Computed values

| Compound | Space group | System | Method | Result |
|---|---|---|---|---|
| GeGa2Se2Te2 | I-4m2 | - | GGA-PBEsol | electronic density of states near the Fermi level (within about 0.2 eV) 0.451 states/eV per atom |
| L21 Cu2NiSn | - | - | optB86b-vdW | electronic density of states near the Fermi level (within about 0.2 eV) 0.423 states/eV per atom; Fermi-surface average of v_F 7.590 10⁵ m/s |
| MoAs2 | #139 | - | LDA (VWN)+SOC | electronic density of states near the Fermi level (within about 0.2 eV) 0.677 states/eV per atom |
| Fe6PtCo | #123 | -1.5% (110) biaxial strain | MS2 | electronic density of states near the Fermi level (within about 0.2 eV) 0.446 states/eV per atom; spin polarisation in the vicinity of the Fermi level -29.42 %; largest local magnetic moment (spin contribution) 2.828 Bohr magnetons |
| W3Mo | #10 | +0.75% [100] uniaxial strain | DFT-LDA | electronic density of states near the Fermi level (within about 0.2 eV) 0.496 states/eV per atom; uniaxial stress (tension positive) 2.724 GPa |
| PtAl7 | Pmmm | - | WC | electronic density of states near the Fermi level (within about 0.2 eV) 0.332 states/eV per atom |
| NiPtTe2 | #164 | - | r2SCAN meta-GGA | electronic density of states near the Fermi level (within about 0.2 eV) 0.627 states/eV per atom; Fermi-surface average of v_F 5.132 10⁵ m/s |
| ZrNbN2 | #123 | +1% (001) biaxial strain | DFT-LDA | electronic density of states near the Fermi level (within about 0.2 eV) 0.446 states/eV per atom |
| ZrMoN2 | R-3m | - | GGA-PBEsol | electronic density of states near the Fermi level (within about 0.2 eV) 0.548 states/eV per atom |
| TaNbMo2 | #47 | [010], [001] shear strain component = +3% | GGA-PBEsol | electronic density of states near the Fermi level (within about 0.2 eV) 0.645 states/eV per atom; Fermi-surface average of v_F 6.848 10⁵ m/s; strain energy 4.893 meV atom⁻¹; shearing stress (τ) 3.329 GPa |
| CoAgGe2 | #31 | - | AM05 | electronic density of states near the Fermi level (within about 0.2 eV) 0.408 states/eV per atom |
| Hf2TiMoSi4 | #47 | - | GGA-PBEsol | electronic density of states near the Fermi level (within about 0.2 eV) 0.610 states/eV per atom |
| FeCoNi | Imm2 | on the lattice of FeCoPt | GGA-PBEsol | electronic density of states near the Fermi level (within about 0.2 eV) 1.405 states/eV per atom; Fermi-surface average of v_F 2.115 10⁵ m/s; spin polarisation in the vicinity of the Fermi level -76.04 %; largest local magnetic moment (spin contribution) 2.753 Bohr magnetons; direction-averaged Drude plasma frequency 5.661 eV; ρ_0λ averaged over transport directions 7.840 10⁻¹⁶ Ω m² |
| Bi-IV | - | - | optB88-vdW | electronic density of states near the Fermi level (within about 0.2 eV) 0.545 states/eV per atom |
| Ti3MoN2 | #44 | -1.5% [010] uniaxial strain | GGA-PBEsol | electronic density of states near the Fermi level (within about 0.2 eV) 0.671 states/eV per atom; strain energy 2.833 meV atom⁻¹; uniaxial stress (tension positive) -4.917 GPa |
| Cd2STe | #123 | - | GGA-PBE | electronic density of states near the Fermi level (within about 0.2 eV) 0.221 states/eV per atom; Fermi-surface average of v_F 5.049 10⁵ m/s |